First-principles data

silicon-I, germanium-nitrogen pair (Ge_Si–N_Si), charge 0, spin 1/2, about C3v symmetry, nucleus: Si with 4 Si at 2.35 Å, 3.77 Å from the atom with the most spin, mean of 3 alike by r²SCAN on HSE06 geometries (remark: sensitive to the k-mesh) → atomic spin population (Voronoi partitioning) 0.034 electrons